Simulation summary

| Compound | Case | Theory | Remark | Energy barrier for the molecule to penetrate the adlayer, relative to the gas phase [eV] |
|---|---|---|---|---|
| SiH3CH3 adsorbed on Si-terminated NbSi2(10-12) precovered with 7.8 CH3O per nm² | 1.53 nm² cell | optB88-vdW//rev-vdW-DF2 | a rough estimate, and no saddle; the path's top lies elsewhere | 0.43 |